In4Al2PSb5 in P3m1 was studied in r²SCAN, where its density equals 5.048 g/cm³, its mean distance to the nearest neighbour equals 2.703 Å, its lattice constant a equals 4.450 Å, its lattice constant c equals 22.11 Å and its mean distance from the In site to its 4 nearest neighbours equals 2.778 Å.
BaRuN3 in Cmcm, no. 63 was studied in MACE-MPA-0 (machine-learned potential), where its lowest optical phonon at the zone centre (negative if imaginary) equals 56.86 cm⁻¹.